Computed values

[DFT (r2SCAN)] Fe5B2 [C2/c]: volume = 9.8 Å³ per atom
[r2SCAN+rVV10] CuIn2Se4 [#227]: density = 6.10 g/cm³, energy above competing phases = 47 meV/atom, cohesive energy = 3.39 eV/atom, states at Fermi level = 0.54 per eV per atom